| Formula | Symmetry | System | Theory | Remark | Result |
|---|---|---|---|---|---|
| MoPd3 | #59 | - | DFT (PBEsol) | - | lowest Γ-point phonon frequency excluding acoustic modes (imaginary reported as negative) 109.6 1/cm |
| BaRu2Sb2 | #139 | - | DFT (PBEsol) | - | lowest Γ-point phonon frequency excluding acoustic modes (imaginary reported as negative) 88.21 1/cm; ρab (phonon-limited, 300 K) 38.78 μΩ cm; phonon-limited electrical resistivity ρc at 300 K 15.31 μΩ cm; dimensionless electron–phonon coupling λel-ph 0.186; electronic MFP λe (T = 300 K) 12.28 nm |
| In3PAsSb | #156 | - | PET-MAD-S 1.6 (machine-learned potential) | - | lowest Γ-point phonon frequency excluding acoustic modes (imaginary reported as negative) 26.29 1/cm |
| Pt2ZnGa2 | P-3m1 | - | HSE12s | - | lowest Γ-point phonon frequency excluding acoustic modes (imaginary reported as negative) 92.44 1/cm |
| GaAlB2N4 | Amm2 | +1.6% biaxial strain in the (001) plane | DFT (r2SCAN) | - | lowest Γ-point phonon frequency excluding acoustic modes (imaginary reported as negative) 209.3 1/cm; κl,avg (300 K) 38.90 W m⁻¹ K⁻¹; average lattice thermal conductivity of the isotopically pure crystal at 300 K 40.32 W m⁻¹ K⁻¹ |
| Mn2AlPb | I4mm | - | HSE12s | doubtful: differences from other cells or methods may come from unequal k-meshes, smearings or other settings | lowest Γ-point phonon frequency excluding acoustic modes (imaginary reported as negative) 70.78 1/cm |
| HgIn4As4Se | #160 | at the lattice parameters of HgIn4As4S | SevenNet-l3i5+D3(BJ) (machine-learned potential) | - | lowest Γ-point phonon frequency excluding acoustic modes (imaginary reported as negative) 20.73 1/cm |
| TaRh5 | #189 | - | PET-MAD-S 1.6 (machine-learned potential) | - | lowest Γ-point phonon frequency excluding acoustic modes (imaginary reported as negative) 131.7 1/cm |
| PtS2Cl2 | #12 | [010] axis strained uniaxially by +2.4% | rev-vdW-DF2 | - | lowest Γ-point phonon frequency excluding acoustic modes (imaginary reported as negative) 99.80 1/cm |
| CaLaAuGa | #216 | - | HSEsol | - | lowest Γ-point phonon frequency excluding acoustic modes (imaginary reported as negative) 59.82 1/cm |
| LaAl2Si2 | #164 | +2% (0001) biaxial strain | hybrid DFT (HSE06) | - | lowest Γ-point phonon frequency excluding acoustic modes (imaginary reported as negative) 133.8 1/cm |
| Hf2ZrTi3N6 | #12 | at 6 GPa | DFT (PBEsol) | - | lowest Γ-point phonon frequency excluding acoustic modes (imaginary reported as negative) 109.7 1/cm |
| Mn3Pd2 | P4/mmm | - | DFT (r2SCAN) | not the ground state; doubtful: it relaxed to a cell whose proportions differ from the given one's by over 8% | lowest Γ-point phonon frequency excluding acoustic modes (imaginary reported as negative) 67.01 1/cm |
| RbCl2F | P4/mmm | - | DFT-LDA | - | lowest Γ-point phonon frequency excluding acoustic modes (imaginary reported as negative) 46.51 1/cm |
| Y4AuZn | #123 | - | WC | - | lowest Γ-point phonon frequency excluding acoustic modes (imaginary reported as negative) 56.74 1/cm |
| Pb2Sn2SeTe3 | R3m | +1% biaxial strain in the (0001) plane | MACE-MPA-0 (machine-learned potential) | - | lowest Γ-point phonon frequency excluding acoustic modes (imaginary reported as negative) 13.85 1/cm |